First-principles data

RPBE predicts that Ti substituting for Co at the coincidence interface of Si-terminated CoSi2(111) with Ru(0001) (one solute atom per 0.86 nm², matched at 7:13 surface cells, rotated by 5.2°, Ru strained by 2% and 2%) (remark: not checked against measurements; an idealized interface, with no sites tried inside the Ru) has a segregation energy from its most stable form, off the lattice sites beside an empty Co site, in bulk CoSi2 (negative if bound) (most stable site) of -1.05 eV.
GGA-PBEsol predicts that C1 (CaF2-type) CoSi₂ with W substituted on Co sites at the Σ11 (113)[1-10] symmetric tilt grain boundary (one solute atom per 0.94 nm²) (remark: not checked against measurements) has a segregation energy from its most stable form, off the lattice sites beside an empty Co site, in bulk CoSi2 (negative if bound) (most stable site) of -1.72 eV.